With rev-vdW-DF2//r2SCAN+rVV10, we obtain for the reaction Y* + 3 F* + 3 HCOOH(g) → Y vacancy + Y(HCOO)3(g) + 3 HF(g) at a top Y atom (originally bonded to 8 F) on YF$_3$ (010) (in-plane supercell area: 1.66 nm2) (remark: r2SCAN+rVV10 missed its lab check on which materials etch) a ΔE$_{overall}$ per atom removed of 5.17 eV.
Calculations on the reaction Zr* + 4 F* + 2 HNMe2(g) → Zr vacancy + ZrF2(NMe2)2(g) + 2 HF(g) at a top Zr atom (originally bonded to 6 F) on amorphous ZrF4 (1.39 nm² cell) with RPBE//r2SCAN+rVV10 (remark: r2SCAN+rVV10 missed its lab check on which materials etch; one site of one small amorphous model) yield a ΔE$_{overall}$ per atom removed of 3.82 eV.